a-HfO2 (6.7 OH/nm²), reaction ethanedithiol → C2H5S2* + H* (by S-H scission; ethanedithiol = 1,2-ethanedithiol), 1.19 nm² cell; r2SCAN+rVV10 (remark: one patch of a glass that a learned potential made); H–O separation at the saddle point for the bond that forms: 1.26 Å; S–Hf separation at the saddle point for the bond that forms: 2.77 Å; dTS(S–H) of the bond cleaved in the reaction: 1.62 Å; lower limit of the transition-state imaginary frequency: 601 cm⁻¹
low-density non-crystalline InGaZnO4 (mass density 5.24 g/cm³), Zn atom (bonded to 4 O at 1.92 to 2.20 Å), defect-free, quenched sample 8; r2SCAN with semicore states (remark: such values missed their lab check; a learned potential made the glass); ⁶⁷Zn quadrupolar coupling constant C_Q: 39.3 MHz
Ti(NMe2)4 adsorbed on Ir(111), with a quarter layer of O in fcc hollows (2×2), coverage 0.98 per nm², intact; r2SCAN+rVV10 (remark: not checked against measurements; partly dissociated, with a bond stretched by over 18%); Ead (negative values indicate attraction to the surface): -3.12 eV
Sc5Sn3 in P63/mcm, r2SCAN structure; LAK + Boltzmann transport with a constant mean free path (remark: the same calculation in r2SCAN missed its lab check); effective carrier density derived from the magnitude of the averaged Hall coefficient at 295 K: 1.10 ×10²² cm⁻³; 295 K Hall mobility per nm of MFP: 1.62 cm2/V·s
amorphous In-Ga-O with In:Ga = 3:1, O atom (neighbours Ga at 1.85 Å (which has 4 O), In at 2.19 Å (5 O), In at 2.21 Å (6 O), In at 2.34 Å (5 O)), defect-free, quenched sample 3, 1 eV broadening, energy scale calibrated to ZnO's measured peak; LAK with a full core hole on r2SCAN geometries (remark: not checked against measurements; a learned potential made the glass); X-ray absorption cross-section σ at O K-edge peak 1 of 2: 0.99 Mb; O K-edge absorption cross section at the 2nd of 2 peaks: 0.79 Mb
3-layer stack of H-MoTe2 in AbA BcB CbC stacking, sites lettered from the bottom, anions in capitals; r2SCAN+rVV10; interplanar spacing across the van der Waals gap between layers 1 and 2 from the bottom: 3.569 Å; interplanar spacing across the van der Waals gap between layers 2 and 3 from the bottom: 3.527 Å
the reaction SiH3SiHSiH3* → SiH3SiH* + SiH3* on Si-terminated TaSi2(10-12); harmonic transition-state theory on rev-vdW-DF2 (remark: this method missed its lab check on barriers; an adsorbate has partly split; the saddle has no imaginary mode on a rigid slab; the saddle is mainly another motion than the bond's breaking; further bonds break past the saddle); log10(kf/s⁻¹) at 200 °C: 9.8; log10(kf/s⁻¹) at 300 °C: 10.3; log10(kf/s⁻¹) at 400 °C: 10.6
the reaction AlH2F* → AlHF* + H* on W(110); rev-vdW-DF2 (remark: this method missed its lab check; no saddle, as the path falls straight to the products); maximum energy along the proposed reaction path, relative to the adsorbed reactant: 0.00 eV; energy of the highest point on the proposed path relative to the gas-phase reactant: -3.29 eV
diffusion of the interstitial H along the Σ3 (112)[1-10] symmetric tilt grain boundary in CsCl-type IrAl; DFT-r2SCAN (remark: not checked against measurements); segregation energy of the defect from the IrAl lattice interior (negative = trapped at the boundary): -1.05 eV
aqueous oxidation of the Ge-Si bond of GeH2-Si on an edge of a ten-atom cage cut from silicon and capped with H, as on a (100) face, with Si elsewhere (a cluster model of SiGe) by HO2⁻, 3 further explicit waters, etchant at 1 mol/L, multistep oxidation; r2SCAN-D4/SMD//B3LYP-D4 (remark: this method missed its lab check; the change with temperature is unreliable; ωB97M-V's barriers for Ge and SiGe are far above those from measured etch rates); lg(k/s⁻¹) per bond from Eyring theory at 80 °C and c(etchant) = 1 mol/L: 6.1
cubic NiAl (nickel monoaluminide) in Pm-3m, surface step with line direction [001] on the (110) plane, unreconstructed, one layer high, from the vicinal (430) surface with terraces 14.2 Å wide, lowest-energy edge termination in PBEsol at midway chemical potentials, whose least coordinated atom is Al with 8 neighbours, with 0.5 more Al atoms per period than the crystal and its terraces would have, for the Ni atom with 13 neighbours within 2.98 Å; DFT-PBEsol; outward displacement from the bulk position normal to the vicinal surface: 0.08 Å; mean bond-length relaxation (d − d_bulk)/d_bulk: 0.8 %; centre of the occupied d band (εd − EF): -2.32 eV
bixbyite indium(III) oxide, H_{i}–O_{i} center, charge -1, C3 symmetry, local vibrational mode: the 2nd highest of 5, a bend or wag of H across its bond to O, 2-fold degenerate; DFT-r2SCAN; harmonic wavenumber ν̃: 883 cm⁻¹; harmonic mode frequency computed with fewer finite displacements for comparison across exchange-correlation functionals: 890 cm⁻¹; harmonic vibrational frequency with ¹⁸O substituted for ¹⁶O at the defect O atom: 882 cm⁻¹